Within r2SCAN, crystalline MgW on amorphous ZrO2 (remark: a learned potential made the glass) is found to have a work function of the parted electrode of 3.616 eV and a unrelaxed work of separation of 3.185 J/m².